| Compound | System | Theory | Remark | Result |
|---|---|---|---|---|
| free-standing ZrO$_2$ slab (parent phase: polar orthorhombic Pca21, orientation: (011), cation layers: 8) | polar c axis, -3% in-plane biaxial strain, unpassivated, face labels refer to the polarization before relaxation | PBEsol on r2SCAN+rVV10 geometries | not checked against measurements; the film left that phase as it relaxed, and what it became depends on the search | (E$_{slab}$ − N·E$_{bulk}$)/(2A), with E$_{bulk}$ at the same strain as the slab 1.081 J m⁻²; ΔE vs. unstrained bulk m-phase (P21/c) 408.9 meV per cation; vacuum level offset ΔE$_{vac}$ (positive polar face minus negative polar face) 0.01 eV |
| a free-standing (111) film of 4 cation layers cut from rhombohedral (R3) HfO2 | indexed on a 5.1 × 5.1 × 5.1 Å cell, bare, faces named by its polarization as cut | r2SCAN+rVV10 | not checked against measurements; the film left that phase as it relaxed, and what it became depends on the search | slab energy in excess of the bulk crystal divided by the total area of both surfaces 1.308 J m⁻²; relative energy ΔE referenced to monoclinic P21/c bulk 638.5 meV per cation; vacuum level offset ΔE$_{vac}$ (positive polar face minus negative polar face) -1.80 eV |